Simulation summary

crystal  theory  energy relative to the starting structure [eV]
Si: silicon with 4 O added and 1 Si removed, structure 296c7c  Ours   (PBEsol)  -0.55